Computed values

## NH2/NH-terminated β-Si3N4(0001) (6.0 and 6.0 nm⁻², respectively), reaction N-H* + N-Ti(OiPr)3* → (N)2Ti(OiPr)2* + iPrOH (later ligand exchange; following N-H* + Ti(OiPr)4 → N-Ti(OiPr)3* + iPrOH; the grafted Ti is bonded to one NH of the surface), periodic cell with a 1.50 nm² cross section
rev-vdW-DF2//r²SCAN+rVV10 results
remark: r2SCAN+rVV10 missed its lab check on barriers; may be largely strain
activation barrier: 1.08 eV
reverse barrier (from the adsorbed products): 0.20 eV
overall barrier (largest rise from any state to a later one, desorption included): 1.46 eV

## hydroxylated α-cristobalite SiO2(101) (single silanols, 4.9 OH/nm²), O atom (in C3H8O3V; bonded to V; accepting an H bond from O) of the adsorbed product of the step O-VO(OiPr)2* + H2O → O-VO(OH)(OiPr)* + iPrOH (earlier: VO(OiPr)3 binds at O-H and loses OiPr as iPrOH), surface coverage 0.61 nm⁻²
PBEsol ΔSCF on r²SCAN+rVV10 geometries results
remark: not checked against measurements; the product may have lower forms
core-level O 1s binding-energy shift (relative to O bonded to V in gaseous VO(OiPr)3): 0.44 eV

## elementary step H2O(ads) + Cl(ads) → HCl(ads) + OH(ads) on the Al-terminated (10-11) surface of Ni2Al3
rev-vdW-DF2 results
remark: this method missed its lab check; a lower minimum lies just before the saddle
activation barrier from the separately adsorbed reactants: 0.78 eV

## Cu-decorated Σ11 (113)[1-10] STGB of FCC Al, dopant on Al site, 7.56 dopant atoms/nm²
r²SCAN + Landauer transport results
remark: this method missed its lab check on pure metals' clean boundaries; the solute changed the boundary's structure; may not be converged
specific resistance added to the clean boundary's: 0.137 fΩ m²
specific resistance: 0.484 fΩ m²
mean electron reflection probability: 41.0 %
Landauer conductance per area: 0.8479 ×10¹⁵ S/m²

## non-crystalline In-Zn oxide of metal composition In:Zn = 1:5, O atom (neighbours Zn at 1.91 Å (which has 4 O), Zn at 1.92 Å (4 O), Zn at 2.10 Å (5 O), In at 2.18 Å (6 O)), pristine, quenched model 4, 1 eV broadening, energies calibrated against the measured ZnO peak
r²SCAN with half a core hole results
remark: not checked against measurements; a learned potential made the glass
peak cross-section of the O K-edge absorption (1st of 3 peaks): 1.17 Mb
peak cross-section of the O K-edge absorption (2nd of 3 peaks): 0.64 Mb
peak cross-section of the O K-edge absorption (3rd of 3 peaks): 0.62 Mb

## a single Pd adatom on Si(100)-(2×1), with one H on each dimer atom
r²SCAN+rVV10 results
remark: this method missed its lab check on barriers; the adatom is metastable, as it's lower once it enters or rearranges the surface
hopping diffusion barrier in the easiest direction: 0.505 eV
hopping diffusion barrier in the second easiest direction: 0.530 eV

## Ir(111) surface with a (2×2) overlayer of O in fcc hollows at 0.25 ML coverage, band of the C-H stretch of CH bonded to two C and Ru (5 modes per cell) at the reacting site after the step RuCp2 → Ru(C5H5)* + C5H5*, lateral cell size 1.0 nm²
rev-vdW-DF2 results
remark: such values missed their lab check in r2SCAN+rVV10; the product may have lower forms
harmonic wavenumber (intensity-weighted mean): 3147 cm-1

## MoSe2 (2H polytype, P63/mmc) containing 6.7×10²⁰ Zr atoms per cm³ on 4.17% of its Mo lattice sites, periodically doped bulk layered solid, neutral dopants, cell held at the pristine r2SCAN+rVV10 size and shape, no spin-orbit interaction
TASK on r²SCAN+rVV10 geometries results
remark: not checked against measurements; its carriers are neither clearly free nor bound
calculated gap between the doped cell's filled and empty bands (at the sampled k-points): 0.034 eV

## OH-terminated anatase TiO2(001) (4.7 terminal OH nm⁻²), C atom (bonded to 3 H and O; one of 4 alike) of intact adsorbed Hf(OMe)4, surface coverage 0.78 nm⁻²
PBEsol ΔSCF on r²SCAN+rVV10 geometries results
remark: its lab check passed, but had no case like this; the real surface's full reconstruction is left out
core-level C 1s binding energy (from the vacuum level of the adsorbate-free surface, calibrated to one measured line): 291.67 eV

## reaction NiCp2(g) + 3 SiH2Cl2(g) → NiSi(s) + 2 CpH(g) + 2 SiHCl3(g) + H2(g)
ωB97M(2) with measured sublimation enthalpies and rev-vdW-DF2's formation energy of the solid results
remark: the same calculation in ωB97M-V missed its lab check
reaction enthalpy at 298 K: -1.10 eV

## hydroxylated wurtzite ZnO(0001) slab carrying 5.6 bridging OH groups per square nanometer, band of the Mo-O stretch of OH bonded to Mo and Zn (mixed with the skeletal bend at Zn bonded to four O; one mode per cell) at the reacting site after the step O-H* + MoO2Cl2 → O-MoO2Cl* + HCl, lateral cell size 1.1 nm²
r²SCAN+rVV10 results
remark: not checked against measurements; the slab has an unscreened polarization field; the product may have lower forms
infrared intensity (per cell, field normal to the surface): 0.0 km/mol

## SiCl4(ads) → SiCl3(ads) + Cl(ads) on Mo3Si(110) (Si termination, O precoverage 8.9 nm⁻²), simulation cell of 1.35 nm² in the surface plane
optB88-vdW//rev-vdW-DF2 results
remark: the same calculation in rev-vdW-DF2 missed its lab check on clean surfaces' barriers; the layer has a lower arrangement that the search missed; the layer rearranges into a higher form than its reference, and a lower one may exist
activation barrier from the adsorbed reactant: 1.31 eV
energy of the transition state relative to the gas-phase reactant: 0.69 eV

## aqueous HF + H3O⁺ attack breaking the Si-O bond of Si(CF3)(OH)2-OSiH3 (cluster model of a low-k dielectric film or a silane monolayer), with 3 extra water molecules treated explicitly, 1 mol L⁻¹ preassembled etchant, via an associative pathway
PBE0-D3(BJ)/SMD//B3LYP-D4 results
remark: this method missed its lab check; the change with temperature is unreliable
log10 of the Eyring rate per bond in s⁻¹ (80 °C, 1 mol/L of preassociated etchant): 4.7

## hexagonal titanium [P6_3/mmc, hexagonal], sulfur interstitial migration, easiest diffusion direction, lying in (001)
PBEsol + harmonic transition-state theory on rescaled r²SCAN geometries and vibrations results
remark: not checked against measurements
log10 of the diffusivity in m²/s (100 °C): -19.0
log10 of the diffusivity in m²/s (400 °C): -13.1
log10 of the diffusivity in m²/s (800 °C): -10.4
activation energy of diffusion (Arrhenius slope at 400 °C): 0.97 eV
log10 of the diffusion prefactor D0 in m²/s (400 °C): -5.8

## W_Si near the SiO2/Si3N4 interface, at a depth of 1.2 Å in amorphous SiO2 from interface 2, with 1 N and 3 O nearest neighbors
HSE results
remark: one site in one model; this method missed its lab check
effective correlation energy U (charge +1): 2.13 eV

## diamond (carbon), rhodium at a substitutional site (Rh_C), net spin moment: 1 μB for charge 0, 0 μB for charge -1
r²SCAN results
remark: the spin is unsure; such energies were too low in their lab check
vertical emission energy if radiative (electron capture at charge 0): 0.36 eV
vertical photoionization energy (electron release from charge -1): 0.88 eV
vertical emission energy if radiative (hole capture at charge -1): 3.48 eV
vertical photoionization energy (hole release from charge 0): 4.00 eV

## amorphous mixed oxide of indium, gallium and zinc in the atomic proportions 3:1:1, O atom (bonded to 3 In at 2.10 to 2.15 Å), pristine, quenched model 8
LAK on r²SCAN geometries results
remark: such values missed their lab check; a learned potential made the glass
quadrupole coupling C_Q of ¹⁷O: 3.00 MHz

## gas-phase reaction Mg(Me-amd)2 + H2O → Mg(OH)(Me-amd) + HMe-amd, Me-amd: N,N'-dimethylacetamidinato
PBE0-D3(BJ) results
remark: not checked against measurements
reaction entropy at 298 K and 1 bar: 58 J/(mol K)

## SiH2Cl adsorbed on Si-terminated CoSi2(111) precovered with 9.0 Cl per nm², 1.12 nm² cell
RPBE//rev-vdW-DF2 results
remark: the same calculation in rev-vdW-DF2 missed its lab check on clean surfaces; may include a further rebuilding of the surface
formation energy (against SiH4(g), HCl(g) and H2(g)): 1.37 eV
change in adsorption energy from the clean surface (positive if weaker): 2.46 eV

## fcc Cu Σ7(111) twist GB with a solute Zn atom, A = 1.16 nm² per solute
RPBE results
remark: only its sign in r2SCAN was checked against measurements
Rice-Wang change in the work of separation per solute atom (negative if embrittling) (solute at its most stable site on either fracture surface): -0.16 eV

## amorphous In-Zn oxide (In:Zn = 2:1), O atom (bonded to 3 In and 1 Zn; 2.97 Å from the defect) at interstitial H (charge -1; as a hydroxyl; nearest metals In at 2.4 Å, In at 2.5 Å, In at 2.6 Å, Zn at 2.6 Å and In at 2.9 Å)
r²SCAN results
remark: not checked against measurements; a learned potential made the glass; the structure isn't a minimum in HSE06; it may ionize in a larger cell; metals trap two of the electrons, and in HSE06 such forms are almost never as stable as charge +1; includes a lasting rearrangement of the glass; without the cell's charged background, about 0.2 eV higher per unit of positive charge; with the core hole its sign may differ
initial-state O 1s binding-energy shift (relative to its element's mean in the defect-free film): 0.56 eV
initial-state O 1s binding-energy shift (relative to the same atom without the defect): 0.35 eV

## an O vacancy with added 2 Cl near the interface of amorphous SiO2 on amorphous InGaZnO4, 1.3 Å into the amorphous InGaZnO4 from interface 1
r²SCAN results
remark: one site in one model; a lower structure may be missing; includes a wider rearrangement of the stack; not checked against measurements
binding energy (positive if bound) relative to 2 free Cl atoms (charge +2 before and after): 2.45 eV
binding energy (positive if bound) relative to 2 free Cl atoms (Fermi level at the VBM of amorphous InGaZnO4): 2.45 eV

## Al(CH3CH(CH2)CH3)2Cl* dissociation to Al(CH3CH(CH2)CH3)Cl* + CH3CH(CH2)CH3* on the Al/Ru termination of RuAl(110)
rev-vdW-DF2 results
remark: this method puts whole depositions too far uphill
reaction energy (each species adsorbed separately): -0.25 eV

## baddeleyite-type hafnium oxide, lutetium–silicon defect pair (Lu_Hf–Si_Hf), charge 0, spin 1/2, about C1 symmetry, nucleus: O with 3 Hf at 2.11 to 2.16 Å and 1 O at 2.12 Å, with the most spin
HSE results
remark: a lower, rearranged state exists
net p spin on the atom (in its PAW sphere): 0.418 electrons

## reaction Ru(chd)(CO)* → Ru(chd)* + CO* on Ru(0001), chd: 1,3-cyclohexadiene
harmonic transition-state theory on optB88-vdW//rev-vdW-DF2 results
remark: the same calculation in rev-vdW-DF2 missed its lab check on barriers; an adsorbate's ring lies on the surface, and has nearly left its metal
log10 of the forward rate constant in s⁻¹ (200 °C): 10.0
log10 of the forward rate constant in s⁻¹ (300 °C): 10.7
log10 of the forward rate constant in s⁻¹ (400 °C): 11.3

## non-crystalline Ga-Zn oxide of metal composition Ga:Zn = 2:1, O atom (bonded to 2 Ga and 2 Zn; 2.12 Å from the defect) at interstitial H (charge +1; as a hydroxyl; nearest metals Zn at 2.4 Å, Ga at 2.4 Å, Ga at 2.5 Å, Zn at 2.6 Å and Ga at 2.7 Å)
r²SCAN results
remark: such values missed their lab check; a learned potential made the glass
quadrupole coupling C_Q of ¹⁷O: -3.32 MHz
field-gradient asymmetry η: 0.69

## amorphous mixed oxide of indium, gallium and zinc in the atomic proportions 1:4:1, In atom (bonded to 5 O; to 6 O without the defect; 2.60 Å from the defect) at an O vacancy (charge 0; the missing O was bonded to 3 In and 1 Ga; nearest metals Ga at 1.6 Å, In at 1.8 Å, In at 2.6 Å, In at 2.7 Å and Ga at 3.2 Å)
HSE06 on r²SCAN geometries results
remark: such values missed their lab check, which had only other elements; a learned potential made the glass
quadrupole coupling C_Q of ¹¹⁵In: 216 MHz

## Ge(111), with one H on each top Ge atom, etch step (*Ge)GeH2(OH) → *GeH + GeH(OH)(g) (GeH(OH) leaving), 1.25 nm² cell
HSE06-D3(BJ)//r²SCAN+rVV10 results
remark: r2SCAN+rVV10 missed its lab check on barriers
activation barrier: 1.75 eV
overall barrier (largest rise from any state to a later one, desorption included): 1.75 eV

## surface reaction H2(ad) → 2 H(ad) on Mo(321) with coadsorbed (CH3)3CN (3.0 nm⁻²), simulation cell of 1.67 nm² in the surface plane
optB88-vdW//rev-vdW-DF2 results
remark: the same calculation in rev-vdW-DF2 missed its lab check on clean surfaces' barriers; the layer rearranges into a higher form than its reference, and a lower one may exist; an adsorbed state may be short-lived; it may split as it lands; the layer has a lower arrangement that the search missed; the search may have missed a lower arrangement of the layer
activation barrier from the adsorbed reactant: 0.03 eV

## α-alumina [R-3c, rhombohedral], osmium dopant on an aluminum site (Os_Al), charge +2, spin 3/2, about C3 symmetry, nucleus: Al with 6 O at 1.80 to 2.07 Å, 2.9 Å from the atom with the most spin, mean of 3 alike
HSE results
remark: the isotropic part lacks core polarization
principal ²⁷Al hyperfine value (smallest in size): 4.78 MHz
principal ²⁷Al hyperfine value (middle in size): 4.94 MHz
principal ²⁷Al hyperfine value (largest in size): 7.69 MHz

## bixbyite indium oxide [Ia-3, cubic], nitrogen–vacancy defect pair (N_O–V_In), 6-fold O-coordinated In site, mean distance 2.19 Å, total magnetic moment 0 μB for q = +2 and 1 μB for q = +1
HISS results
remark: it has rearranged away from the named sites; one charge is never the lowest (negative U)
mass-weighted displacement ΔQ between the charge states (+2/+1): 3.07 amu^½ Å
largest displacement of an atom between the charge states (+2/+1): 0.28 Å

## TaN(0001) (θ phase), NH-terminated with every next-layer N site filled by NH, reaction N-H* + MoO2Cl2 → N-MoO2Cl* + HCl (first ligand exchange), 0.89 nm² slab cell
RPBE//r²SCAN+rVV10 results
remark: r2SCAN+rVV10 missed its lab check on barriers; a higher saddle may lie on the way; a lower path may exist; its electronic state is in doubt
transition-state energy (relative to the separated reactants): 1.75 eV